Calculated properties

Within r2SCAN+rVV10, Ag3AuI4 [P-43m] is found to have a density of 6.25 g/cm³, an energy above competing phases of 74 meV/atom and a cohesive energy of 2.53 eV/atom.

Within DFT-HSE06, Y3Cl7 [P3m1] is found to have a calculated least direct gap of 1.56 eV.